DFT results

r2SCAN+rVV10 gives trigonal MgI<sub>2</sub>(0001) on cubic HfO<sub>2</sub>(111) a work of separation of 0.252 J/m², a shortest distance across of 3.29 Å and an interface dipole of -0.0339 eV.
r2SCAN+rVV10 predicts that tetragonal ZnF<sub>2</sub>(100) on hexagonal GaS(0001) has a work of separation of 0.251 J/m², a shortest distance across of 3.03 Å and an interface dipole of 0.441 eV.